Computed values

beryllium-doped ZrO2 in the polar Pca2_1 phase, Be on 3.12% of cation sites with compensating V_O on 1.56% of O sites, unstressed, one Zr31BeO63 SQS, uniform polarization inversion, polar → tetragonal → reversed polar by HSE06 on r2SCAN+rVV10 geometries -> calculated band-gap energy (at the transition state) 5.5 eV
monoclinic (P21/c) ZrO2 with Si on 3.12% of the cation sites, stress-free, one quasi-random Zr31SiO64 cell by HSE06 (remark: not checked against measurements) -> calculated band-gap energy (counting any defect levels) 5.4 eV
wurtzite AlN with Zn on 16.7% of the cation sites and V on 8.33% of the cation sites, stress-free, one quasi-random Al36Zn8V4N48 cell by HSE06 on r2SCAN+rVV10 geometries (remark: this method missed its lab check) -> calculated band-gap energy (counting any defect levels) 1.5 eV
polar orthorhombic (Pca21) Hf0.5Zr0.5O2 with Ca on 6.25% of the cation sites and W on 6.25% of the cation sites, unstressed, a single quasi-random Hf14Zr14Ca2W2O64 supercell, uniform P reversal in which polar and spacer layers trade places by HSE06 on r2SCAN+rVV10 geometries -> calculated band-gap energy (at the transition state) 4.0 eV
perovskite SrHfO3 supercell of 8 formula units with 1 Hf replaced by Ga and 1 H added interstitially, lowest-energy config. found, stress σ = 0, s.g. P1 by HSE06 on r2SCAN+rVV10 geometries (remark: not checked against measurements) -> calculated band-gap energy 5.8 eV
180° wall with an (010) wall plane in the polar o-phase (Pca2_1) of HfO2, model with retained tetragonal pattern and half-cell polar-layer offset, +1% biaxial strain perpendicular to the polarization axis by r2SCAN+rVV10 (remark: not checked against measurements) -> calculated band-gap energy (of a single domain, on the supercell's k-mesh) 5.0 eV, calculated band-gap energy (with the walls, on the supercell's k-mesh) 4.9 eV, valence-band edge shift with respect to the single domain 0.04 eV, conduction band edge relative to a single domain's 0.02 eV
polar Pca2₁ ZrO2 with cation-site Ga and anion-site F fractions of 6.25% and 3.12% respectively, unstressed, a single quasi-random Zr30Ga2O62F2 supercell, uniform P reversal in which polar and spacer layers trade places by HSE06 on r2SCAN+rVV10 geometries -> calculated band-gap energy (at the transition state) 5.7 eV
monoclinic (P21/c) HfO2 with Y on 12.5% of the cation sites and compensating vacancies on 3.12% of the O sites, with the dopants filling adjacent cation planes in turn, normal to the polar phase's c axis, stress-free, Hf28Y4O62 cell by GGA-PBEsol (remark: not checked against measurements) -> calculated band-gap energy (counting any defect levels) 3.8 eV
non-polar orthorhombic HfO2 (space group Pbcn) doped with 3.12 cat.% Mg and charge-balanced by oxygen vacancies on 1.56% of oxygen sites, zero external stress, random alloy modelled by one Hf31MgO63 SQS by HSE06 on r2SCAN+rVV10 geometries (remark: not checked against measurements) -> calculated band-gap energy (counting any defect levels) 5.5 eV
polar orthorhombic (Pca2_1) Hf0.5Zr0.5O2, La on 3.12% of cation sites, Al on 3.12% of cation sites, compensating O vacancies on 1.56% of O sites, zero external stress, random alloy modelled by one Hf15Zr15LaAlO63 SQS by GGA-PBEsol (remark: not checked against measurements) -> calculated band-gap energy (counting any defect levels) 3.5 eV
wurtzite GaN alloyed with Sc at 8.33% of the cation sites, uniform switching path through layered-hexagonal, (0001) film, ε_biax = -1%, one quasirandom Ga44Sc4N48 cell by HSE06 on r2SCAN+rVV10 geometries -> calculated band-gap energy (at the transition state) 3.5 eV
polar orthorhombic (Pca21) Hf0.5Zr0.5O2 with uncompensated vacancies on 1.56% of the O sites, stress-free, one quasi-random Hf16Zr16O63 cell, lowest unconstrained path found for polarization reversal in 32 formula units by HSE06 on r2SCAN+rVV10 geometries (remark: the saddle is unconfirmed) -> calculated band-gap energy (at the transition state) 2.6 eV